First-principles data

Ra-Ca-Bi compound RaCa2Bi2 (space group Cmc21) by HSE06 => computed band gap 1.00 eV
Cs3Cu2Br2Cl3 (space group R32) by HSE06 => computed band gap 3.86 eV